Within r²SCAN, NiAs-type PtBi is found to have a resistivity–mean free path product along the worst axis of 12.4 ×10⁻¹⁶ Ω m².
MgIrNbO6 (space group No. 102) was studied in r2SCAN shifted to the HSE06 gap, where its calculated blueshift of the absorption onset from the bandgap equals 0.00 eV, its energy at which direct absorption first reaches 10 per micrometre equals 1.60 eV, its direct-transition absorption coefficient α(589 nm) equals 20 per μm and its maximum theoretical PV efficiency for a 0.5-micrometer-thick absorber (direct absorption only) equals 30.8 %.
Rb2TcBr2Cl4 (space group No. 139) was studied in r2SCAN+rVV10, where its per-atom electron population of the occupied Cl(3p) states equals 5.5 and its Cl 3p-band center vs. VBM (occupied states) equals -2.06 eV.
Within r2SCAN+rVV10 shifted to the HSE06 gap, PbSnBrCl3 (space group Cmcm) is found to have a na(589 nm) of 2.16, a refractive index nb at 589 nm of 2.09 and a refractive index n in the crystallographic c direction at λ = 589 nm of 2.30.